First-principles data

hydroxylated α-Al2O3(0001) with a bridging OH density of 15.3 nm⁻², those unreacted O-H bonds that were held in place (13 per cell) around the step O-H* + (O)2HfCl2* → (O)3HfCl* + HCl (earlier: HfCl4 binds at O-H and loses Cl as HCl, then the grafted group loses Cl as HCl to another O-H), 1.4 nm² cell by finite-field PBEsol (remark: not checked against measurements; each bond is taken as a local mode) -> total IR intensity of their stretching modes before the reaction step (electric field normal to the surface) 84 km/mol
2×1-reconstructed (100) face of silicon with one hydrogen atom chemisorbed on every dimer atom, those unreacted Si-H bonds that were held in place (4 per cell) around the step Si-H* + Mo(NtBu)2(NMe2)2 → Si-Mo(NtBu)2(NMe2)* + HNMe2, 1.2 nm² cell by finite-field PBEsol (remark: not checked against measurements; each bond is taken as a local mode) -> total IR intensity of their stretching modes before the reaction step (electric field normal to the surface) 55 km/mol
hydroxylated α-cristobalite SiO2(101) (single silanols, 4.9 OH/nm²), those unreacted O-H bonds that were held in place (4 per cell) around the step O-HfBr3* + NH3 → O-HfBr2(NH2)* + HBr (earlier: HfBr4 binds at O-H and loses Br as HBr), 1.6 nm² cell by finite-field PBEsol (remark: not checked against measurements; another conformer than in r2SCAN+rVV10; each bond is taken as a local mode) -> total IR intensity of their stretching modes before the reaction step (electric field normal to the surface) 197 km/mol
hydroxylated m-HfO2(001) (7.6 μ-OH per nm²), those unreacted O-H bonds that were held in place (2 per cell) around the step O-H* + O-HfCl3* → (O)2HfCl2* + HCl (earlier: HfCl4 binds at O-H and loses Cl as HCl; one surface proton had also moved), 1.1 nm² cell by finite-field PBEsol (remark: not checked against measurements; the product may have lower forms; each bond is taken as a local mode) -> summed IR stretch intensity (after the step, E ⊥ surface) 38 km/mol
otherwise H-saturated Ge(001)-2×1 with one Si surface layer, those unreacted Si-H bonds that were held in place (14 per cell) around the step Cl* + H* → HCl(g) (with both atoms from the first of two neighbouring top atoms that aren't dimerised (SiH-Cl and SiH-H); each site atom also has an outer H), 2.6 nm² cell by finite-field PBEsol (remark: not checked against measurements; each bond is taken as a local mode) -> total IR intensity of their stretching modes before the reaction step (electric field normal to the surface) 195 km/mol